Calculated properties

perovskite calcium metaplumbate by HSE06 → calculated bandgap 1.8 eV
TiSb2 (I4/mcm), (101) surface by r2SCAN+rVV10 → work function 4.4 eV
hexagonal LuO3Y (P6_3/mmc) by r2SCAN → enthalpy of formation -3.8 eV/atom
V6FeSi (Pm-3) by r2SCAN → enthalpy of formation -0.3 eV/atom
orthorhombic In2PdSr (Cmcm) by r2SCAN → elastic shear modulus 26 GPa, Young's modulus of elasticity 66 GPa
cubic AlAs4In3 (P-43m) by HSE06 with spin-orbit coupling → valley splitting at the valence band maximum (HSE06) 0.000 meV, HSE06+SOC band gap indirectness (E_dir − Eg) 0.00 eV
monoclinic Br3HgK (C2/c) by HSE06 → calculated minimum direct band gap 2.64 eV
monoclinic C3V2Zr2(31-1) surface (C2/m) by r2SCAN → work function 3.8 eV
orthorhombic Ca23Hf4NiO32 (Cmmm) by r2SCAN → enthalpy of formation -3.3 eV/atom
tetragonal AgAs2Er (P4/nmm) by r2SCAN+rVV10 (remark: 4f moments left out) → net magnetic moment μ 0.0 μB/atom
tetragonal Be2GeP4Sn (I-4) by a search for surface states (r2SCAN) → calculated intrusion of empty surface bands into the bulk gap 0.56 eV, calculated intrusion of filled surface bands into the bulk gap 0.00 eV, calculated portion of the bandgap spanned by surface states 0.56 eV
trigonal AuV5 (P-3c1) by r2SCAN → net magnetic moment μ 0.0 μB/atom
Zr15IrO32 (P1) by r2SCAN (remark: the magnetic order is undecided) → maximum local moment m_max 0.47 Bohr magnetons, net magnetization 0.02 T, magnetic energy difference ΔE = E_other − EFM (lowest-energy other order) 0.0 meV per magnetic atom
Cu2GeSe2S (Imm2), (010) surface by r2SCAN (remark: on (010), C next to Se, O to Cu and Ge) → ΔE‡_diss(CO2*, r²SCAN) 2.21 eV, DFT-r2SCAN reaction barrier for CO2 dissociation starting from the free molecule and clean surface 2.066 eV, final-state energy for CO2 dissociation onto adjacent sites (r2SCAN) 1.61 eV, transition-state (TS) energy for CO2 splitting at the r2SCAN level 2.07 eV
trigonal Mg4O9Sb2 (P-3c1) by HSE06 → calculated minimum direct band gap 4.85 eV, calculated band gap with SOC 4.83 eV
La16Si11Sb (P-4) by r2SCAN → ρ 5.34 g/cc, signed distance to the hull of all other phases (positive above) 3 meV per atom, crystal binding energy relative to isolated atoms 4.98 eV/atom, electronic DOS g(EF) 0.51 per eV per atom